Computed values

Calculations on Zn4MgS5 in R3m with PET-OMAD-S (machine-learned potential) yield a lowest optical phonon frequency at Γ (imaginary shown as negative) of 41.90 cm⁻¹.